{"formula": "Hf2V", "sg": "No. 140", "xc": "r2SCAN meta-GGA", "largest site-resolved magnetic moment [Bohr magnetons]": 1.92, "μ_0M_s [T]": 0.00, "magnitude of the spin polarisation P at the Fermi energy [%]": 0.00, "min(E_non-FM) − E_FM [meV per magnetic atom]": -57.8}
{"formula": "Mn4Ni4SbAs3", "sg": "P-43m", "xc": "r2SCAN meta-GGA", "largest site-resolved magnetic moment [Bohr magnetons]": 3.81, "μ_0M_s [T]": 1.02, "magnitude of the spin polarisation P at the Fermi energy [%]": 76, "min(E_non-FM) − E_FM [meV per magnetic atom]": 156}
{"formula": "IrO3F", "sg": "No. 14", "xc": "r2SCAN+rVV10", "remark": "the magnetic order is undecided", "largest site-resolved magnetic moment [Bohr magnetons]": 0.56, "μ_0M_s [T]": 0.05, "magnitude of the spin polarisation P at the Fermi energy [%]": 25, "min(E_non-FM) − E_FM [meV per magnetic atom]": -10}
{"formula": "Cr3Fe3Ga2B", "sg": "No. 189", "xc": "r2SCAN meta-GGA", "largest site-resolved magnetic moment [Bohr magnetons]": 2.45, "μ_0M_s [T]": 0.00, "magnitude of the spin polarisation P at the Fermi energy [%]": 0.00, "min(E_non-FM) − E_FM [meV per magnetic atom]": -77}
{"formula": "Mn2Sc2S5", "sg": "No. 12", "xc": "r2SCAN+rVV10", "largest site-resolved magnetic moment [Bohr magnetons]": 4.27, "μ_0M_s [T]": 0.00, "min(E_non-FM) − E_FM [meV per magnetic atom]": -50}
{"formula": "W4Fe2Ge", "sg": "No. 139", "xc": "r2SCAN meta-GGA", "largest site-resolved magnetic moment [Bohr magnetons]": 2.70, "μ_0M_s [T]": 0.59, "magnitude of the spin polarisation P at the Fermi energy [%]": 26, "min(E_non-FM) − E_FM [meV per magnetic atom]": 17}
{"formula": "Sc4MoN4", "sg": "No. 139", "xc": "r2SCAN meta-GGA", "largest site-resolved magnetic moment [Bohr magnetons]": 0.32, "μ_0M_s [T]": 0.00, "magnitude of the spin polarisation P at the Fermi energy [%]": 0.00, "min(E_non-FM) − E_FM [meV per magnetic atom]": -5}
{"formula": "ZrRu2O5", "sg": "No. 31", "xc": "r2SCAN meta-GGA", "largest site-resolved magnetic moment [Bohr magnetons]": 0.94, "μ_0M_s [T]": 0.00, "magnitude of the spin polarisation P at the Fermi energy [%]": 0.00}